First-principles data

| compound | case | method | result |
|---|---|---|---|
| gaseous MoI3⁻ | quintet, anion of: molybdenum triiodide | ωB97X-D3(BJ) | stockholder (Hirshfeld) charge on Mo 0.19 e; Hirshfeld q_min(I) -0.41 e; most positive iodine Hirshfeld atomic charge -0.37 e; net Hirshfeld spin population at the Mo site 3.55; Hirshfeld spin density on each iodine atom 0.15 |
| gaseous MoSCl3 | name: trichlorosulfidomolybdenum | ωB97X-D3(BJ) | stockholder (Hirshfeld) charge on Mo 0.59 e; stockholder (Hirshfeld) charge on S -0.13 e; Hirshfeld q_min(Cl) -0.16 e; most positive chlorine Hirshfeld atomic charge -0.14 e; net Hirshfeld spin population at the Mo site 0.79; net Hirshfeld spin population at the S site -0.01 |